First-principles data

At the r²SCAN level, monoclinic La<sub>2</sub>Mo<sub>2</sub>C<sub>3</sub> (P2<sub>1</sub>/c, No. 14) shows a calculated bandgap energy of 0.0 eV.

According to GW (G0W0@r²SCAN), monoclinic HfB<sub>2</sub>O<sub>5</sub> (P2<sub>1</sub>/c, No. 14) has a calculated bandgap energy of 7.2 eV.